Calculated properties

SiC (space group P63mc), As on Si's site at the stacking fault (4,1) on (0001), 4H polytype, Zhdanov numbers counted towards the Si face, charge +1 / PBEsol on rescaled r2SCAN geometries (VASP) (remark: not checked against measurements; uncertain by about 0.005 eV from the potential step across the fault) / segregation energy (on the site nearest the fault plane, negative if bound, from the bulk's cubic site, from the side of the polar fault on which the guest's energy is lower) 0.088 eV / segregation energy (on the lowest site near the fault, negative if bound, from the bulk's cubic site, from the side of the polar fault on which the guest's energy is lower) -0.004 eV